Calculations on TiPt2S2Se4 in Cm with GLLB-SC (remark: doubtful) yield an electron effective mass of 0.94 m_e.